Simulation summary

At the HSE level, ScNbO₄ in F4̄3m, #216 shows a Poisson's ratio (Hill average) of 0.423, a longitudinal speed of sound in a polycrystal of 7.021 km/s, a transverse speed of sound in a polycrystal of 2.559 km/s and an elastic Debye temperature of 284.3 K.
According to AM05, KNa₂Sc₃Se₆ in Cm, #8 has a formation energy of -1.54 eV/atom.
According to DFT-LDA, In3B2As5 in Imm2 has a formation energy of 0.07 eV/atom.
According to HSE, ordered Al₀.₇₅In₀.₂₅As in P4̄3m, #215 has a calculated band gap of 2.17 eV.
At the PET-OMAD-S (machine-learned potential) level, ordered Zr₁.₅Ti₁.₅C₂ in C2, #5 shows a formation energy of -0.67 eV/atom.
At the HSEsol level, RbBaSb in P6₃/mmc, #194 shows a calculated smallest direct gap of 1.079 eV and a hole mass (harmonic mean over directions) of 0.180 m_e.
At the HSE level, Sr₅MgN₂Sb₂ in I4/mmm, #139 shows a volume of 25.8 Å³/atom.
At the HSE level, Ta₃Cu₂ in I4/mmm, #139 (remark: without LO-TO splitting) shows a highest zone-center phonon frequency of 199 cm-1.
According to CAM-B3LYP, La2Zr2O5Te2 in I4/mmm (at 12 GPa) has a calculated smallest direct gap of 3.976 eV.
At the r²SCAN level, NiPt₃ in Pm3̄m, #221 (in the TaPt₃ lattice) shows a net magnetic moment of 0.50 μB/atom.
According to GGA-PBEsol, ordered CdS₀.₂₅Se₀.₂₅Te₀.₅ in P4̄2m, #111 has an elastic constant C13 of 41.77 GPa, an elastic constant C33 of 58.79 GPa, an elastic constant C44 of 19.92 GPa, a Poisson's ratio (Hill average) of 0.361, a longitudinal speed of sound in a polycrystal of 3.465 km/s and a transverse speed of sound in a polycrystal of 1.618 km/s.
At the DFT-LDA level, IrPSe in P2₁3, #198 shows a volume of 16.0 Å³/atom.
According to MS-B86bl, Cu₃N in Pm3̄m, #221 (+2.4% (110) biaxial strain) has a calculated smallest direct gap of 0.570 eV. When Cu3N (Pm-3m) is measured, the smallest direct gap is 1.79 eV (direct Tauc gap, N-rich film sputtered in pure N2 at 3.5 Pa, surface oxidised, transmission).
According to r²SCAN, Ta₂NbWRu₂ in Cmmm, #65 (at 5 GPa) has a lowest optical phonon at the zone centre (negative if imaginary) of 104.4 cm⁻¹.
According to PET-OMAD-S (machine-learned potential), AlN in R3m, #160 has a shear modulus (Hill average) of 115.6 GPa, a Young's modulus (Hill average) of 289.5 GPa, an energy relative to the wurtzite structure of 13.16 meV/atom, a Poisson's ratio (Hill average) of 0.252, a Vickers hardness (empirical estimate) of 17.46 GPa and a longitudinal speed of sound in a polycrystal of 10.37 km/s. In experiments on AlN (P63mc), the shear modulus is 128 GPa (isotropic average), the Poisson's ratio is 0.24 (ceramic, 298 K, hot-pressed), the Knoop hardness is 1230 kgf/mm² (100 g load) and the longitudinal speed of sound is 10.4 km/s. In experiments on AlN (hexagonal, P63mc), the Young's modulus is 350 GPa (ceramic, approximate).
According to vdW-DF2, GaAl₂BN₄ in I4̄2m, #121 has a mean electron effective mass of 0.38 m_e.